DFT results

We ran r²SCAN+rVV10 on KCdSb (P63/mmc) and found that its energy of the cheapest swap of two unlike atoms is 1.86 eV. We ran r2SCAN on Sc3IrCu2 (P-3m1) and found that its volume is 16.8 Å³/atom. When the (10-11) surface plane of Mn3Pd5Sn2 (R-3m) is calculated with r2SCAN, the surface energy is 1.37 J/m2. We ran HSE06 on Mg2ZnWO6 (R3) and found that its volume is 10.7 Å³/atom.